Simulation summary

Crystal & Space group & Theory & Result \\
\hline
Sc3NiSi3 & Pnma & r2SCAN meta-GGA & ρλ product along the least favorable axis 37.5 ×10⁻¹⁶ Ω m²; spin polarisation of the current 5 % \\
PtRhSe4 & C2/m & r2SCAN+rVV10 & ρλ product along the least favorable axis 37.9 ×10⁻¹⁶ Ω m² \\
Y4Cu5Zn3 & Pm & r2SCAN meta-GGA & ρλ product along the least favorable axis 27.2 ×10⁻¹⁶ Ω m² \\
Sr3Si5 & Cmcm & r2SCAN meta-GGA & ρλ product along the least favorable axis 38.4 ×10⁻¹⁶ Ω m² \\
MgCu8In3 & R3m & r2SCAN meta-GGA & ρλ product along the least favorable axis 10.9 ×10⁻¹⁶ Ω m² \\
Pd5Au2Al & I4/mmm & r2SCAN meta-GGA & ρλ product along the least favorable axis 23.6 ×10⁻¹⁶ Ω m² \\
Ta2NiGa3 & P63/mmc & r2SCAN meta-GGA & ρλ product along the least favorable axis 33.8 ×10⁻¹⁶ Ω m² \\
BaCa3Pt & Pmn21 & r2SCAN+rVV10 & ρλ product along the least favorable axis 61.5 ×10⁻¹⁶ Ω m² \\
Ti4CSe5 & C2/m & r2SCAN meta-GGA & ρλ product along the least favorable axis 99.0 ×10⁻¹⁶ Ω m² \\
Co5Zn & C2/m & r2SCAN meta-GGA & ρλ product along the least favorable axis 11.8 ×10⁻¹⁶ Ω m²; spin polarisation of the current 72 % \\
La7Ir4Pd & Cm & r2SCAN meta-GGA & ρλ product along the least favorable axis 34.2 ×10⁻¹⁶ Ω m² \\
V4MnRu & Cmmm & r2SCAN meta-GGA & ρλ product along the least favorable axis 18.7 ×10⁻¹⁶ Ω m² \\
Ag3Au2Zn & Cmmm & r2SCAN meta-GGA & ρλ product along the least favorable axis 10.1 ×10⁻¹⁶ Ω m² \\
Ba2In2Bi2Sb & C2/m & r2SCAN+rVV10 & ρλ product along the least favorable axis 306 ×10⁻¹⁶ Ω m² \\
FeNi5Pd2 & I4/mmm & r2SCAN meta-GGA & ρλ product along the least favorable axis 13.2 ×10⁻¹⁶ Ω m²; spin polarisation of the current 56 % \\
Mg3Ni2CuIn3 & P-62m & r2SCAN meta-GGA & ρλ product along the least favorable axis 17.0 ×10⁻¹⁶ Ω m² \\
MoRuB & Pnma & r2SCAN meta-GGA & ρλ product along the least favorable axis 34.4 ×10⁻¹⁶ Ω m² \\
Zr3Ti3Ge2Si & P-62m & r2SCAN meta-GGA & ρλ product along the least favorable axis 43.5 ×10⁻¹⁶ Ω m² \\
Mg8Ni2In & C2/m & r2SCAN meta-GGA & ρλ product along the least favorable axis 20.0 ×10⁻¹⁶ Ω m² \\
TiCoAl2 & P4/mmm & r2SCAN meta-GGA & ρλ product along the least favorable axis 20.6 ×10⁻¹⁶ Ω m² \\
Hf4MnN2 & Cmcm & r2SCAN meta-GGA & ρλ product along the least favorable axis 64.9 ×10⁻¹⁶ Ω m² \\
Ni3AuGe6 & R-3m & r2SCAN meta-GGA & ρλ product along the least favorable axis 27.9 ×10⁻¹⁶ Ω m² \\
Y2Co4GaGe3 & P-4m2 & r2SCAN meta-GGA & ρλ product along the least favorable axis 28.8 ×10⁻¹⁶ Ω m² \\
Ba2Zn4GaSi3 & P-4m2 & r2SCAN meta-GGA & ρλ product along the least favorable axis 92.0 ×10⁻¹⁶ Ω m² \\
CaNi4Ir & Cmmm & r2SCAN meta-GGA & ρλ product along the least favorable axis 14.3 ×10⁻¹⁶ Ω m²; spin polarisation of the current -12 % \\
Mg3RhCu2 & P-3m1 & r2SCAN meta-GGA & ρλ product along the least favorable axis 9.19 ×10⁻¹⁶ Ω m² \\
Y5Te5S2 & C2/m & r2SCAN+rVV10 & ρλ product along the least favorable axis 222 ×10⁻¹⁶ Ω m² \\
VFe6Si & P4/mmm & r2SCAN meta-GGA & ρλ product along the least favorable axis 12.9 ×10⁻¹⁶ Ω m²; spin polarisation of the current 40 % \\
La4CoIr & Cmmm & r2SCAN meta-GGA & ρλ product along the least favorable axis 29.2 ×10⁻¹⁶ Ω m² \\
Ti6Al2N & P-3m1 & r2SCAN meta-GGA & ρλ product along the least favorable axis 49.7 ×10⁻¹⁶ Ω m² \\
Ru3CuGa4 & Pmmm & r2SCAN meta-GGA & ρλ product along the least favorable axis 27.7 ×10⁻¹⁶ Ω m² \\
La2Sc3Si4 & Pnma & r2SCAN meta-GGA & ρλ product along the least favorable axis 50.8 ×10⁻¹⁶ Ω m² \\